Computed values

* Ta4WMo (space group P4/mmm): GGA-PBEsol elastic modulus C33 340.0 GPa, elastic modulus C44 46.90 GPa, polycrystalline Poisson's ratio ν (Hill average) 0.381, polycrystalline longitudinal elastic wave velocity vl 4.358 km/s, aggregate shear-wave velocity VS 1.911 km/s, Debye temperature ΘD from the average sound velocity 250.6 K